{"compound": "YSc3S6", "space_group": "No. 11", "method": "r2SCAN", "remark": "without LO-TO splitting", "highest zone-center phonon [cm-1]": 379}
{"compound": "CuGaTeS", "space_group": "No. 9", "method": "r2SCAN", "remark": "without LO-TO splitting", "highest zone-center phonon [cm-1]": 320}